Calculations on ruthenium thermal ALD on the Ru(10-15) surface by alternating Ru(CHD)(CO)3 and NH3 pulses (doses: 10 Pa for 2 s then 100 Pa for 10 s, with 5 s purges, chd: 1,3-cyclohexadiene) with a mean-field microkinetic model on rev-vdW-DF2 (worse than guessing on published processes) (remark: this model missed its lab check; every site acts as a step edge in the model; the precursor already loosens a ligand as it lands; the model has no sink for the precursor's carbon, so any that stays limits growth; unlimited, CVD-like growth from an endless supply of gas, with solid C favoured; not yet steady) yield a net GPC (Ru, 300 °C) of 940 atoms/nm².